DFT results

InCu3O2 [R-3m] | DFT (PBEsol) | lattice constant a 5.704 Å | density 6.081 g/cm³ | mean distance to the nearest neighbour 1.947 Å
NaBiCl4, sheet | DFT (PBEsol) | ionization potential 7.47 eV
ordered Sn0.125Si0.875 [P21/m], +1.6% [001] uniaxial strain | GFN1-xTB (tight binding) | density of states within about 0.4 eV of the Fermi level 0.137 states/eV per atom | energy relative to the unstrained cell 2.208 meV/atom | uniaxial stress, positive in tension 1.798 GPa
TaTi3N4 [P-3m1] | DFT (PBE) | density of states within about 0.2 eV of the Fermi level 0.628 states/eV per atom